Simulation summary

formula, symmetry, theory, calculated band gap [eV]
ordered Mg7Si0.5Ge0.5N6, "I222, orthorhombic", DFT (PBEsol), 1.49